{"formula": "BaPdAuGaSn", "sg": "P4/nmm", "case": "197Au Mössbauer spectrum", "xc": "r²SCAN", "quadrupole splitting ΔE_Q of Au [mm/s]": -1.32, "electric field gradient V_zz at Au [×10²¹ V/m²]": -12.4, "asymmetry parameter η of the Au EFG tensor": 0.00}
{"formula": "TiIrAuZn", "sg": "P4mm", "case": "197Au Mössbauer spectrum", "xc": "r²SCAN", "quadrupole splitting ΔE_Q of Au [mm/s]": -0.37, "electric field gradient V_zz at Au [×10²¹ V/m²]": -3.47, "asymmetry parameter η of the Au EFG tensor": 0.00}
{"formula": "IrZnSn4", "sg": "C2/m", "case": "193Ir Mössbauer spectrum", "xc": "r²SCAN", "quadrupole splitting ΔE_Q of Ir [mm/s]": 0.46, "electric field gradient V_zz at Ir [×10²¹ V/m²]": 2.81, "asymmetry parameter η of the Ir EFG tensor": 0.63}
{"formula": "SrAuScTe3 (strontium gold scandium telluride)", "sg": "#62", "case": "197Au Mössbauer spectrum", "xc": "r2SCAN+rVV10", "quadrupole splitting ΔE_Q of Au [mm/s]": -0.63, "electric field gradient V_zz at Au [×10²¹ V/m²]": -5.92, "asymmetry parameter η of the Au EFG tensor": 0.00}
{"formula": "Pt5AuZn6 intermetallic", "sg": "#65", "case": "197Au Mössbauer spectrum", "xc": "r²SCAN", "quadrupole splitting ΔE_Q of Au [mm/s]": 2.34, "electric field gradient V_zz at Au [×10²¹ V/m²]": 22.0, "asymmetry parameter η of the Au EFG tensor": 0.09}
{"formula": "BaIrZn3 intermetallic", "sg": "#74", "case": "193Ir Mössbauer spectrum", "xc": "r²SCAN", "quadrupole splitting ΔE_Q of Ir [mm/s]": 1.00, "electric field gradient V_zz at Ir [×10²¹ V/m²]": 5.78, "asymmetry parameter η of the Ir EFG tensor": 0.86}
{"formula": "Nb2Au intermetallic", "sg": "#69", "case": "197Au Mössbauer spectrum", "xc": "r²SCAN", "quadrupole splitting ΔE_Q of Au [mm/s]": -2.12, "electric field gradient V_zz at Au [×10²¹ V/m²]": -18.7, "asymmetry parameter η of the Au EFG tensor": 0.67}
{"formula": "IrIn6Sb2", "sg": "P-62m", "case": "193Ir Mössbauer spectrum", "xc": "r2SCAN+rVV10", "quadrupole splitting ΔE_Q of Ir [mm/s]": 1.12, "electric field gradient V_zz at Ir [×10²¹ V/m²]": 7.25, "asymmetry parameter η of the Ir EFG tensor": 0.00}
{"formula": "V2Rh9Ir intermetallic", "sg": "#123", "case": "193Ir Mössbauer spectrum", "xc": "r²SCAN", "quadrupole splitting ΔE_Q of Ir [mm/s]": 0.06}
{"formula": "Au2SeCl6", "sg": "#15", "case": "197Au Mössbauer spectrum", "xc": "r2SCAN+rVV10", "quadrupole splitting ΔE_Q of Au [mm/s]": -3.19, "electric field gradient V_zz at Au [×10²¹ V/m²]": -29.9, "asymmetry parameter η of the Au EFG tensor": 0.20}
{"formula": "Hf6IrTe2", "sg": "P-62m", "case": "193Ir Mössbauer spectrum", "xc": "r²SCAN", "quadrupole splitting ΔE_Q of Ir [mm/s]": 4.50, "electric field gradient V_zz at Ir [×10²¹ V/m²]": 29.2, "asymmetry parameter η of the Ir EFG tensor": 0.00}
{"formula": "Ba2Ag3Au", "sg": "Fmmm", "case": "197Au Mössbauer spectrum", "xc": "r²SCAN", "quadrupole splitting ΔE_Q of Au [mm/s]": 2.36, "electric field gradient V_zz at Au [×10²¹ V/m²]": 22.3, "asymmetry parameter η of the Au EFG tensor": 0.02}